## zinc-blende BAs, interstitial P (Pᵢ), charge +1, no free-carrier scattering, 1e20 defects/cm³
r2SCAN + T-matrix and Boltzmann transport results
remark: this method missed its lab check on dopants that give free carriers
LTC at 300 K with the defect modelled as massless and altering only the interatomic force constants: 86.9 W/m·K

## otherwise H-terminated Si(001)-2×1, band of the symmetric Si-B stretch of BH2 bonded to two Si (one mode per cell) at the reacting site after the step B2H6(g) → BH3* + BH3(g) (at the two atoms of one dimer (bare Si and bare Si)), 2.4 nm² cell
PBEsol results
remark: not checked against measurements; the product may have lower forms; rough, from few k-points
in-plane infrared intensity Ix + Iy per cell: 0.0 km/mol

## β-YF₃, interstitial P (Pᵢ)
HSE06 results
remark: a lower state may be missing; a charge may not be stable; a further charge may be stable; the carriers may be the host's own; this method missed its lab check
lower limit of the stable charge states: -5 e

## interstitial H in the near-interface region of the Al₂O₃/In₀.₅Ga₀.₅As(110) system, 0.2 Å into the amorphous Al2O3 from interface 2, the lower (110) face of In0.5Ga0.5As against Al2O3, bonded to 1 As at charge +1, bonded to 1 Al + 1 Ga at charge -1, Fermi level at the VBM of In0.5Ga0.5As, against H2 molecules
HSE06 results
remark: one site in one model; includes a wider rearrangement of the stack; not checked against measurements
defect formation energy E_f for q = -1: 0.79 eV

## orthorhombic Hf0.5Zr0.5O2(100) on amorphous SiO2, added F atom (bonded to 1 Zr at 2.07 Å and 1 Hf at 2.08 Å with an angle of 116°; 0.2 Å into the orthorhombic Hf0.5Zr0.5O2 from the interface) at an O vacancy with added 2 F (charge +1; spin moment 1 μB; at the interface) in a stack
HSE06 ΔSCF results
remark: atoms' shifts narrowly missed their lab check; one small model of the interface; the alloy is an ordered stand-in; the mean of any spin-split line
core-level F 1s binding energy (from the valence band maximum of orthorhombic Hf0.5Zr0.5O2, calibrated to one measured line): 682.55 eV

## reaction Al(C2H5)3Cl* + ZrCpCl2* → Zr(C2H5)CpCl2* + Al(C2H5)2Cl* on Al-terminated D023-ZrAl3(110)
harmonic transition-state theory on RPBE//rev-vdW-DF2 results
remark: a bond is so stretched that an adsorbate may be little more than its pieces; further bonds break past the saddle
log10 of the reverse rate constant in s⁻¹ at 300 °C, per site at unit coverages: -0.4

## first-order saddle point for OH⁻-induced cleavage of the Ga-N bond of Ga(OH)F(H₂O)-NHGa(OH)₂(H₂O) (GaN cluster), in water, 3 further explicit waters, etchant at 1 mol/L, hydrolysis; at this point: Ga-N breaks
ωB97M-V/SMD//B3LYP-D4 results
WBI(Ga–N_leaving): 0.10
IAO charge on the central Ga atom: 1.36 e
partial charge on the leaving nitrogen from intrinsic atomic orbital analysis: -0.99 e

## surface dissociation step CH₂C(O)CHC(CH)O* + * → CH₂CCHC(CH)O* + O* on Al/Ru-terminated RuAl(110)
optB88-vdW//rev-vdW-DF2 results
remark: the same calculation in rev-vdW-DF2 missed its lab check
forward barrier Ea,fwd, referenced to the adsorbed reactant: 0.88 eV

## H-terminated Ge(100)-(2×1) (one H per dimer atom), etch step (*Ge)Ge(OH)3 + HF(g) → *GeH + GeF(OH)3(g) (HF breaking the last Ge-Ge back bond; once the site has reacted with 2 H2O), 1.28 nm² cell
r2SCAN+rVV10 results
Δμz per cell (TS − initial surface, z pointing out of the surface): -0.29 e Å
partial atomic charge (Hirshfeld) of the reacting F in the transition structure: -0.23 e
partial atomic charge (Hirshfeld) of the reacting H in the transition structure: 0.00 e

## Ta5N6 in P63/mcm, W migration by the interstitial mechanism
r²SCAN results
QB(W, TS) from Bader charge analysis: 1.46 e
magnetic moment of W at the transition state: 0.01 μ_B
V_rel (saddle point): 14.9 Å3
shortest W-N interatomic distance at the saddle point: 2.19 angstrom
shortest W-Ta interatomic distance at the saddle point: 2.73 angstrom

## adsorbate-free GaAs(110), reaction AsH3(g) → AsH2* + H* (dissociative adsorption; AsH2 goes to the In atom and H to the As atom) at two bonded surface atoms (bare In and bare As), 1.35 nm² cell
r2SCAN+rVV10 results
ZPE correction to the activation barrier, relative to the adsorbed state: -0.10 eV
difference in zero-point energy between the transition state and the separated reactants: -0.05 eV
zero-point energy correction to the adsorption energy before reaction: 0.05 eV
zero-point vibrational contribution to the energy of reaction, with the separated reactants as the zero of energy and the product as the final state: 0.02 eV

## monoclinic Ga₂O₃, Bi dopant on a Ga site (BiGa), charge +1, spin 1/2, on the Ga site with 6 O at a mean 2.00 Å, about Cs symmetry, nucleus: O with 2 Ga at 1.86 to 1.97 Å and 1 Bi at 2.14 Å, 2.14 Å from the atom with the most spin, mean of 2 alike
r2SCAN on HSE06 geometries results
¹⁷O CQ: 5.27 MHz
site spin magnetisation (Voronoi-cell integration): 0.150 electrons

## GeO₂/Ge(001), interstitial H (charge 0; spin moment 1 μB; 3.7 Å into the amorphous GeO2 from the interface; nearest its centre are H at 0.0 Å, O at 1.0 Å and O at 1.8 Å) in a stack
PBEsol on HSE06 geometries results
remark: atoms' shifts narrowly missed their lab check; one small model of the interface; the H stays a proton, with its electrons on the stack's own atoms
initial-state contribution to the defect-induced Ge 2p binding-energy shift of an atom 3.1 Å from the defect's center: -0.49 eV
initial-state contribution to the defect-induced O 1s binding-energy shift of an atom 3.1 Å from the defect's center: 0.21 eV
initial-state contribution to the defect-induced Ge 2p binding-energy shift of an atom 3.2 Å from the defect's center: 0.20 eV
initial-state contribution to the defect-induced Ge 2p binding-energy shift of an atom 3.3 Å from the defect's center: 0.09 eV
defect-induced O 1s core-level binding energy shift (initial-state approximation, mean of 2 atoms at 3.3 Å from the defect centre): 0.10 eV
initial-state contribution to the defect-induced O 1s binding-energy shift of an atom 3.5 Å from the defect's center: -0.02 eV

## clean AlN(101̄0), N atom (in C2H6N; bonded to 2 C, and to Al of the surface) of reacted ZrCp(NMe2)3 (split into C9H17N2Zr (on Al and N) and C2H6N (on Al)), coverage 0.59 per nm²
r2SCAN ΔSCF on r2SCAN+rVV10 geometries results
remark: not checked against measurements; other products may be lower
N 1s core-level binding-energy shift relative to N bonded to 2 C and Zr in gaseous ZrCp(NMe2)3, averaged over 3 such atoms: -0.45 eV
initial-state part of the N 1s shift (relative to N bonded to 2 C and Zr in gaseous ZrCp(NMe2)3, a mean over 3 such atoms): 0.15 eV
final-state (screening) part of the N 1s shift (relative to N bonded to 2 C and Zr in gaseous ZrCp(NMe2)3, a mean over 3 such atoms): -0.60 eV

## the aqueous cleavage of the Si-O bond of SiF3-OAl(OH)3⁻ (a cluster model of a silicate of Al) by HF, 3 further explicit waters, etchant at 1 mol/L, associative path
ωB97M-V/SMD//B3LYP-D4 results
remark: this method missed its lab check; in ωB97M-V/SMD it lies below a neighboring minimum, so is no barrier from that side; includes the metal's uptake of water; the metal may hold too few waters; forms with a further bridge, which can be much lower, were left out
fourth transition-state free energy with respect to infinitely separated reactants (hydrogen transfer, 25 °C): -9.9 kJ/mol

## cubic Nb in Im3̄m, oxygen interstitial at a screw dislocation with Burgers vector b = 1/2⟨111⟩, Burgers vector 1/2⟨111⟩, line along ⟨111⟩, one defect per 8.5 Å of line
r2SCAN on PBEsol geometries results
remark: this method missed its lab check in other metals
segregation energy to the dislocation, sign chosen so that positive means attraction: 0.08 eV

## the aqueous equilibrium [Mg(NO3)(H2O)5]⁺ ⇌ [Mg(NO3)(OH)(H2O)4] + H⁺, ligand, in any protonation state: nitrate
ωB97M-V/C-PCM//B3LYP-D4 with no outer waters and a literature proton hydration energy results
remark: the same calculation in ωB97M-V/SMD missed its lab check
ionisation constant pKa at 25 °C: 11.6

## cubic CaF₂, P dopant on a F site (PF)
r²SCAN results
QTAIM charge of the P atom with the defect in the +1 charge state: 0.08 e

## reaction H2* → 2 H* on Si-terminated PtSi(011) (axes b < a < c) precovered with 12.7 Pt per nm², 1.58 nm² cell
optB88-vdW//rev-vdW-DF2 results
remark: the same calculation in rev-vdW-DF2 missed its lab check on clean surfaces' barriers; the surface itself rearranges; the layer rearranges into a lower form than its reference; it may split as it lands; the layer has a lower arrangement that the search missed; counts from the reactant's rearranged layer; the layer is metastable
forward barrier Ea,fwd, referenced to the adsorbed reactant: 0.06 eV

## amorphous gallium zinc oxide with an atomic Ga:Zn ratio of 2:1, O atom (bonded to 2 Ga and 1 Zn at 1.84 to 2.03 Å), defect-free, quenched sample 8
r2SCAN with semicore states results
remark: such values missed their lab check; a learned potential made the glass
nuclear quadrupole coupling constant C_Q of ¹⁷O: 5.42 MHz

## O vacancy plus N close to the interface between amorphous Al₂O₃ and β-phase Ga₂O₃(2̄01), 0.7 Å into the amorphous Al2O3 from interface 2
HSE06 results
remark: one site in one model; a metastable level; the defect moves or rebonds away from this site; includes a wider rearrangement of the stack; this method missed its lab check
(+3/+2) charge transition level above the VBM of β-Ga₂O₃: 1.81 eV

## rock salt AlN with Li on 4.17% of the cation sites and Hf on 8.33% of the cation sites, stress-free, one quasi-random Al42Hf4Li2N48 cell
r2SCAN+rVV10 results
CN_eff(N): 5.8
mean bond distance of N to its bonded neighbours: 2.042 angstrom

## α-quartz SiO₂ in P3₂21, vacancy on the O sublattice next to a C dopant on a Si site (VO–CSi), net spin 1 μB at charge +1 and 0 μB at charge 0, in a metastable form at charge 0
HSE06 results
remark: one charge is never the lowest (negative U); such energies were too low in their lab check
Eem for electron capture at q = +1 (vertical, if radiative): 1.54 eV
vertical absorption energy for exciting a valence band electron to the defect at charge +1: 6.28 eV

## amorphous gallium zinc oxide with an atomic Ga:Zn ratio of 1:5, Zn atom (bonded to 3 O; to 4 O without the defect; 1.68 Å from the defect) at an O vacancy (charge 0; the missing O was bonded to 4 Zn; nearest metals Zn at 1.6 Å, Zn at 1.7 Å, Zn at 1.7 Å, Zn at 2.0 Å and Zn at 3.1 Å)
r²SCAN results
remark: not checked against measurements; a learned potential made the glass; with the core hole its sign may differ
Zn 1s binding energy shift without final-state effects, relative to the Zn average in the defect-free film: 1.10 eV
initial-state Zn 1s core-level binding energy shift relative to the same atom in the defect-free structure: 0.96 eV